- Si, interstitial O atom paired with substitutional Pt (O_i–Pt_Si), in its lowest form at each charge: DD-r2SCAN V_rel (q = -1, EF = VBM) 10.1 Å3, relaxation volume at charge -1, Fermi level at the bottom of the conduction band 12.8 Å3, biaxial strain coefficient of the defect formation energy ((001) plane, tensile positive), lowest value over all orientations, charge state -1, Fermi energy at the valence-band edge -126 meV/%, largest (most positive) strain derivative of the formation energy among defect orientations, (001) biaxial tension, charge state -1, Fermi level at the valence band maximum 16 meV/%, strain derivative of the defect formation energy for uniaxial stress along [110] (tensile strain positive), charge state -1, EF at the VBM, minimum over defect orientations -141 meV/%, upper limit over orientations of the formation energy vs. tensile strain slope, uniaxial stress along [110], charge -1, Fermi energy at the valence band edge 23 meV/%
- BN (F-43m), interstitial Br, in the lowest form on its migration path: DFT-PBEsol (remark: not checked against measurements) V_rel (q = +1, EF = VBM) 23.1 Å3, relaxation volume at charge +1, Fermi level at the bottom of the conduction band 23.5 Å3
- zinc-blende ZnS (F-43m), Cu on Zn's site next to a vacancy of Zn, in the lowest form on its migration path: DFT-PBEsol (remark: not checked against measurements) V_rel (q = -2, EF = VBM) -13.7 Å3, relaxation volume at charge -2, Fermi level at the bottom of the conduction band -31.2 Å3
- monoclinic HfO2 (P21/c), F on O's site next to La on Hf's site, in its lowest form at each charge: DD-r2SCAN (remark: not checked against measurements) V_rel (q = +1, EF = VBM) 12.6 Å3, relaxation volume at charge +1, Fermi level at the bottom of the conduction band 13.8 Å3
- MoSi2 (I4/mmm), S trapped at a vacancy of Si, S next to 5 Mo and 9 Si: DFT-r2SCAN (remark: rough, from a coarse k-mesh) Ω_rel 0.3 Å3
- cubic BAs, interstitial Br atom (Br_i), in the lowest form on its migration path: DFT-r2SCAN (remark: a rival form or path lies close; not checked against measurements) V_rel (q = -1, EF = VBM) 28.4 Å3, relaxation volume at charge -1, Fermi level at the bottom of the conduction band 29.5 Å3
- InP, Ir incorporated on the In sublattice (Ir_In), in its lowest form at each charge: DFT-r2SCAN V_rel (q = +1, EF = VBM) -14.9 Å3, relaxation volume at charge +1, Fermi level at the bottom of the conduction band -1.2 Å3, biaxial strain coefficient of the defect formation energy ((001) plane, tensile positive), lowest value over all orientations, charge state +1, Fermi energy at the valence-band edge 25 meV/%, largest (most positive) strain derivative of the formation energy among defect orientations, (001) biaxial tension, charge state +1, Fermi level at the valence band maximum 74 meV/%, strain derivative of the defect formation energy for uniaxial stress along [110] (tensile strain positive), charge state +1, EF at the VBM, minimum over defect orientations -15 meV/%, upper limit over orientations of the formation energy vs. tensile strain slope, uniaxial stress along [110], charge +1, Fermi energy at the valence band edge 40 meV/%
- Ge, vacancy paired with substitutional S (V_Ge–S_Ge), in its lowest form at each charge: DFT-HSE06 V_rel (q = +1, EF = VBM) -14.8 Å3, relaxation volume at charge +1, Fermi level at the bottom of the conduction band -6.7 Å3, biaxial strain coefficient of the defect formation energy ((001) plane, tensile positive), lowest value over all orientations, charge state +1, Fermi energy at the valence-band edge 56 meV/%, largest (most positive) strain derivative of the formation energy among defect orientations, (001) biaxial tension, charge state +1, Fermi level at the valence band maximum 149 meV/%, strain derivative of the defect formation energy for uniaxial stress along [110] (tensile strain positive), charge state +1, EF at the VBM, minimum over defect orientations -22 meV/%, upper limit over orientations of the formation energy vs. tensile strain slope, uniaxial stress along [110], charge +1, Fermi energy at the valence band edge 168 meV/%
- corundum (Al2O3), Zr incorporated on the Al sublattice paired with Zn incorporated on the Al sublattice (Zr_Al–Zn_Al), in its lowest form at each charge: DFT-r2SCAN (remark: not checked against measurements) V_rel (q = 0) 16.0 Å3, dE_f/dε for biaxial strain in the (001) plane, tension positive, q = 0 -458 meV/%, slope of defect formation energy vs. axial tensile strain, uniaxial stress in the [100] direction, q = 0 -162 meV/%
- β-Ga2O3, Fe incorporated on the Ga sublattice paired with Be incorporated on the Ga sublattice (Fe_Ga–Be_Ga), in its lowest form at each charge: DD-r2SCAN (remark: not checked against measurements) V_rel (q = +1, EF = VBM) -8.2 Å3, relaxation volume at charge +1, Fermi level at the bottom of the conduction band -1.0 Å3
- GaN, Ca incorporated on the Ga sublattice paired with B incorporated on the Ga sublattice (Ca_Ga–B_Ga), in its lowest form at each charge: DFT-HSE06 (remark: not checked against measurements) V_rel (q = -1, EF = VBM) 2.2 Å3, relaxation volume at charge -1, Fermi level at the bottom of the conduction band -3.9 Å3, ∂E^f/∂ε_biax, (001) plane, tensile ε > 0, q = -1, EF = VBM -122 meV/%, strain derivative of the defect formation energy for uniaxial stress along [100] (tensile strain positive), charge state -1, EF at the VBM, minimum over defect orientations -90 meV/%, upper limit over orientations of the formation energy vs. tensile strain slope, uniaxial stress along [100], charge -1, Fermi energy at the valence band edge 56 meV/%
- beta-Si3N4 (P63/m), C on N's site next to Mg on Si's site, in its lowest form at each charge: DFT-HSE06 (remark: not checked against measurements) V_rel (q = -1, EF = VBM) 9.6 Å3, relaxation volume at charge -1, Fermi level at the bottom of the conduction band 7.4 Å3, ∂E^f/∂ε_biax, (001) plane, tensile ε > 0, q = -1, EF = VBM -368 meV/%, strain derivative of the defect formation energy for uniaxial stress along [100] (tensile strain positive), charge state -1, EF at the VBM, minimum over defect orientations -146 meV/%, upper limit over orientations of the formation energy vs. tensile strain slope, uniaxial stress along [100], charge -1, Fermi energy at the valence band edge -56 meV/%
- GaAs, O incorporated on the As sublattice paired with Be incorporated on the Ga sublattice (O_As–Be_Ga), in its lowest form at each charge: DFT-HSE06 V_rel (q = 0) -25.6 Å3, dE_f/dε for biaxial strain in the (001) plane, tension positive, q = 0 132 meV/%, lowest slope of formation energy vs. tensile strain among defect orientations, uniaxial stress along [110], charge 0 19 meV/%, strain derivative of the defect formation energy for uniaxial stress along [110] (tensile strain positive), charge state 0, maximum over defect orientations 111 meV/%
- rutile GeO2 (P42/mnm), Os on Ge's site, in its lowest form at each charge: DFT-HSE06 (remark: not checked against measurements) V_rel (q = +2, EF = VBM) 4.8 Å3, relaxation volume at charge +2, Fermi level at the bottom of the conduction band 21.7 Å3, ∂E^f/∂ε_biax, (001) plane, tensile ε > 0, q = +2, EF = VBM -24 meV/%, ∂E_form/∂ε for [100] uniaxial loading with free lateral relaxation, tensile strain positive, charge +2, Fermi energy at the VBM -7 meV/%
- α-quartz SiO2, C incorporated on the O sublattice paired with C incorporated on the O sublattice (C_O–C_O), in its lowest form at each charge: DD-r2SCAN (remark: depends on the cell's size; not checked against measurements) V_rel (q = -1, EF = VBM) -6.7 Å3, relaxation volume at charge -1, Fermi level at the bottom of the conduction band -27.3 Å3
- Au, substitutional Be (Be_Au): DFT-r2SCAN (remark: the same calculation in PBEsol missed its lab check) Ω_rel -4.3 Å3, biaxial strain coefficient of the formation energy, (111) plane, tensile strain positive 22 meV/%, minimum ∂E_form/∂ε over orientations, uniaxial tension along [100] with lateral relaxation -15 meV/%, strain derivative of the defect formation energy for uniaxial stress along [100] (tensile strain positive), maximum over defect orientations 12 meV/%
- cubic Y2O3 (No. 206), Si incorporated on the Y sublattice paired with Si incorporated on the Y sublattice (Si_Y–Si_Y), in its lowest form at each charge: DFT-r2SCAN (remark: not checked against measurements) V_rel (q = +2, EF = VBM) -26.0 Å3, relaxation volume at charge +2, Fermi level at the bottom of the conduction band -17.3 Å3, biaxial strain coefficient of the defect formation energy ((001) plane, tensile positive), lowest value over all orientations, charge state +2, Fermi energy at the valence-band edge 112 meV/%, largest (most positive) strain derivative of the formation energy among defect orientations, (001) biaxial tension, charge state +2, Fermi level at the valence band maximum 338 meV/%, strain derivative of the defect formation energy for uniaxial stress along [110] (tensile strain positive), charge state +2, EF at the VBM, minimum over defect orientations -17 meV/%, upper limit over orientations of the formation energy vs. tensile strain slope, uniaxial stress along [110], charge +2, Fermi energy at the valence band edge 155 meV/%
- wurtzite AlN (P63mc), Zr on Al's site next to interstitial N, in its lowest form at each charge: DD-r2SCAN (remark: not checked against measurements) V_rel (q = +1, EF = VBM) 18.2 Å3, relaxation volume at charge +1, Fermi level at the bottom of the conduction band 25.2 Å3, ∂E^f/∂ε_biax, (001) plane, tensile ε > 0, q = +1, EF = VBM -409 meV/%, strain derivative of the defect formation energy for uniaxial stress along [100] (tensile strain positive), charge state +1, EF at the VBM, minimum over defect orientations -186 meV/%, upper limit over orientations of the formation energy vs. tensile strain slope, uniaxial stress along [100], charge +1, Fermi energy at the valence band edge -73 meV/%
- rutile SnO2 (No. 136), Al incorporated on the Sn sublattice paired with Al incorporated on the Sn sublattice (Al_Sn–Al_Sn), in its lowest form at each charge: DFT-HSE06 (remark: not checked against measurements) V_rel (q = 0) -13.1 Å3
- ordered Hf0.5Zr0.5O2 (No. 7), N incorporated on the O sublattice paired with Ga incorporated on the Hf sublattice (N_O–Ga_Hf), an ordered alloy, in its lowest form at each charge: DFT-HSE06 (remark: not checked against measurements) V_rel (q = -2, EF = VBM) 2.7 Å3, relaxation volume at charge -2, Fermi level at the bottom of the conduction band -0.8 Å3, ∂E^f/∂ε_biax, (001) plane, tensile ε > 0, q = -2, EF = VBM -9 meV/%, ∂E_form/∂ε for [100] uniaxial loading with free lateral relaxation, tensile strain positive, charge -2, Fermi energy at the VBM 37 meV/%
- MgO (Fm-3m), Re on Mg's site, in its lowest form at each charge: DFT-r2SCAN (remark: not checked against measurements) V_rel (q = 0) 3.6 Å3
- MoN (No. 62), diffusion of interstitial He, at the highest saddle for diffusion in three dimensions, He next to 2 N and 2 Mo: DFT-r2SCAN (remark: rough, from a coarse k-mesh) Ω_rel 8.5 Å3
- CuAu-I ordered In0.5Ga0.5As (No. 115), In vacancy paired with S incorporated on the As sublattice (V_In–S_As), an ordered alloy, in its lowest form at each charge: DFT-r2SCAN (remark: not checked against measurements) V_rel (q = -2, EF = VBM) -27.8 Å3, relaxation volume at charge -2, Fermi level at the bottom of the conduction band -58.6 Å3, ∂E^f/∂ε_biax, (001) plane, tensile ε > 0, q = -2, EF = VBM 213 meV/%, min. dE_f/dε over orientations (uniaxial stress ∥ [100], tetragonal cell, tensile ε > 0, q = -2, EF = E_VBM) 102 meV/%, max ∂E_form/∂ε for uniaxial stress along tetragonal [100], tension positive, maximum taken over orientations, charge state q = -2, εF = VBM 107 meV/%
- Ru2Si (Pnma), interstitial N next to a vacancy of Ru, vacancy on the 4c Ru site whose nearest neighbor is Si at 2.45 Å: DFT-r2SCAN point-defect relaxation volume from a 192-site supercell calculation 3.5 Å3, shortest defect–Si distance 1.75 angstrom, N–vacancy-centre distance 2.00 angstrom, net atomic charge of the N defect atom from Bader analysis -1.49 e
- AlAs, interstitial H atom paired with an Al vacancy (H_i–V_Al), in its lowest form at each charge: DD-r2SCAN (remark: not checked against measurements) V_rel (q = -2, EF = VBM) -4.0 Å3, relaxation volume at charge -2, Fermi level at the bottom of the conduction band 1.9 Å3, ∂E^f/∂ε_biax, (001) plane, tensile ε > 0, q = -2, EF = VBM 20 meV/%, strain derivative of the defect formation energy for uniaxial stress along [110] (tensile strain positive), charge state -2, EF at the VBM, minimum over defect orientations 2 meV/%, upper limit over orientations of the formation energy vs. tensile strain slope, uniaxial stress along [110], charge -2, Fermi energy at the valence band edge 18 meV/%
- rhombohedral LaAlO3, interstitial H atom paired with Sr incorporated on the La sublattice (H_i–Sr_La), in its lowest form at each charge: DD-r2SCAN (remark: rough, as the host's stress is far from linear; depends on the cell's size; not checked against measurements) V_rel (q = +1, EF = VBM) 4.2 Å3, relaxation volume at charge +1, Fermi level at the bottom of the conduction band 2.9 Å3
- hexagonal La2O3, Y incorporated on the La sublattice paired with F incorporated on the O sublattice (Y_La–F_O), in its lowest form at each charge: DD-r2SCAN (remark: not checked against measurements) V_rel (q = -1, EF = VBM) 5.5 Å3, relaxation volume at charge -1, Fermi level at the bottom of the conduction band 5.0 Å3, ∂E^f/∂ε_biax, (001) plane, tensile ε > 0, q = -1, EF = VBM -95 meV/%, strain derivative of the defect formation energy for uniaxial stress along [100] (tensile strain positive), charge state -1, EF at the VBM, minimum over defect orientations -35 meV/%, upper limit over orientations of the formation energy vs. tensile strain slope, uniaxial stress along [100], charge -1, Fermi energy at the valence band edge 1 meV/%
- TaSi2 (No. 180), Cl bound to the Ta vacancy, Cl next to 5 Si and 1 Ta: DFT-r2SCAN (remark: rough, from a coarse k-mesh) Ω_rel 8.0 Å3
- C (No. 227), substitutional O paired with substitutional Mg (O_C–Mg_C), in its lowest form at each charge: DFT-r2SCAN V_rel (q = -1, EF = VBM) 12.5 Å3, relaxation volume at charge -1, Fermi level at the bottom of the conduction band 11.7 Å3, biaxial strain coefficient of the defect formation energy ((001) plane, tensile positive), lowest value over all orientations, charge state -1, Fermi energy at the valence-band edge -707 meV/%, largest (most positive) strain derivative of the formation energy among defect orientations, (001) biaxial tension, charge state -1, Fermi level at the valence band maximum -472 meV/%, strain derivative of the defect formation energy for uniaxial stress along [110] (tensile strain positive), charge state -1, EF at the VBM, minimum over defect orientations -422 meV/%, upper limit over orientations of the formation energy vs. tensile strain slope, uniaxial stress along [110], charge -1, Fermi energy at the valence band edge -218 meV/%
- ZnSe, Ge incorporated on the Zn sublattice (Ge_Zn), in its lowest form at each charge: DFT-r2SCAN (remark: not checked against measurements) V_rel (q = 0) 15.7 Å3, dE_f/dε for biaxial strain in the (001) plane, tension positive, q = 0 -53 meV/%, slope of defect formation energy vs. axial tensile strain, uniaxial stress in the [110] direction, q = 0 -27 meV/%
- Mo3Al (No. 223), diffusion of interstitial C, at the highest saddle for diffusion in three dimensions, C next to 3 Mo and 2 Al: DFT-r2SCAN (remark: rough, from a coarse k-mesh) Ω_rel 9.4 Å3
- GaSb, Ga-on-Sb antisite defect (Ga_Sb), in its lowest form at each charge: DFT-HSE06 (remark: the spin is unsure; energies and stresses disagree on it; not checked against measurements) V_rel (q = 0) -0.6 Å3